[HISS] α-Al2O3, iron interstitial, total spin moment of 0 μB in the +2 charge state and 1 μB in the +1 charge state, with a metastable structure in the +1 charge state (remark: the spin is unsure; a lower electronic state was found): mass-weighted displacement ΔQ between the charge states (+2/+1) = 1.34 amu^½ Å, largest displacement of an atom between the charge states (+2/+1) = 0.15 Å
[DD-r2SCAN] 4H-SiC, pair made of a scandium-on-silicon substitution and a vanadium-on-silicon substitution, Si_k–Si_k site pair, M(q = +1) = 1 μ_B, M(q = 0) = 0 μ_B, with the q = 0 state metastable: mass-weighted displacement ΔQ between the charge states (+1/0) = 1.08 amu^½ Å, largest displacement of an atom between the charge states (+1/0) = 0.14 Å
[HISS] polar orthorhombic HfO2 [Pca21], nitrogen-on-oxygen substitution, O site with 3 Hf ligands, mean bond length 2.10 Å, net spin moment 1 μB when the charge is +2 and 0 μB when it is +1, metastable geometry at charge +2: mass-weighted displacement ΔQ between the charge states (+2/+1) = 3.29 amu^½ Å, largest displacement of an atom between the charge states (+2/+1) = 0.25 Å
[HSE06] cubic Y2O3 [Ia-3], titanium-on-yttrium substitution, 6-fold O-coordinated Y site, mean distance 2.28 Å, total magnetic moment 0 μB for q = +1 and 1 μB for q = 0: mass-weighted displacement ΔQ between the charge states (+1/0) = 1.62 amu^½ Å, largest displacement of an atom between the charge states (+1/0) = 0.14 Å
[HSE06] ordered Hf0.5Zr0.5O2 [Pc], pair made of a vacancy on the oxygen sublattice and a hydrogen interstitial, at an O site coordinated by 2 Hf and 1 Zr (mean distance 2.11 Å), magnetic moment 1 μB in charge state +2 and 0 μB in charge state +1, metastable configuration in charge state +2 (remark: one charge is never the lowest (negative U); the pair isn't bound at some charges): mass-weighted displacement ΔQ between the charge states (+2/+1) = 3.15 amu^½ Å, largest displacement of an atom between the charge states (+2/+1) = 0.16 Å
[HSE06] N on O's site near the interface of amorphous Al2O3 on amorphous InGaZnO4, 1.4 Å into the amorphous Al2O3 from interface 2, at a site bonded to 3 Al (remark: one site in one model; one charge is only metastable; includes a wider rearrangement of the stack; not converged with the cell's size; an unsure charge correction; this method missed its lab check; includes rebonding): mass-weighted displacement ΔQ between the charge states (+4/+3) = 14.3 amu^½ Å
[HISS] A-La2O3, carbon-on-oxygen substitution, N↑ − N↓ equivalent to 2 μB at q = +2 and 1 μB at q = +1 (remark: one charge is never the lowest (negative U)): mass-weighted displacement ΔQ between the charge states (+2/+1) = 3.27 amu^½ Å, largest displacement of an atom between the charge states (+2/+1) = 0.28 Å
[HSE06] vacant As site close to the coherent, pseudomorphic Al0.25Ga0.75As/GaAs(001) interface, 9.2 Å from interface 1 on the GaAs side, site with 4 Ga neighbors (remark: one site in one model; one charge is only metastable; this method missed its lab check): mass-weighted displacement ΔQ between the charge states (+3/+1) = 14.7 amu^½ Å
[r2SCAN] antiferrodistortive SrTiO3, copper-on-titanium substitution, N↑ − N↓ equivalent to 1 μB at q = +2 and 0 μB at q = +1 (remark: depends on the cell's size; may include a distortion of the host itself): mass-weighted displacement ΔQ between the charge states (+2/+1) = 2.49 amu^½ Å, largest displacement of an atom between the charge states (+2/+1) = 0.12 Å
[HSE06] interstitial H near the interface of nitrided SiO2 on 4H-SiC(11-20), 4.9 Å into the amorphous SiO2 from interface 2, bonded to 1 O at charge +1, bonded to 1 Si at charge -1 (remark: one site in one model; its depth differs with its charge; this method missed its lab check; includes rebonding): mass-weighted displacement ΔQ between the charge states (+1/-1) = 6.4 amu^½ Å
[HSE06] wurtzite AlN [P63mc], Hf on Al's site, net spin 0 μB at charge +1 and 1 μB at charge 0: mass-weighted displacement ΔQ between the charge states (+1/0) = 2.11 amu^½ Å, largest displacement of an atom between the charge states (+1/0) = 0.12 Å
[HSE06] wurtzite GaN [P63mc], As on N's site next to a vacancy of N, net spin 0 μB at charge +1 and 1 μB at charge 0, in a metastable form at charge +1: mass-weighted displacement ΔQ between the charge states (+1/0) = 3.09 amu^½ Å, largest displacement of an atom between the charge states (+1/0) = 0.20 Å